Simulation summary

- rhombohedral Y₃AlO₆ [R3̄], neutral Al monovacancy (V_Al) (site 1 of 2), 40-atom supercell, referenced to the pure elements: PBEsol energy of formation 12.74 eV
- orthorhombic In₆AlSb₇ [Imm2], neutral In monovacancy (V_In) (site 3 of 3), 28-atom supercell, referenced to the pure elements: r²SCAN energy of formation 2.85 eV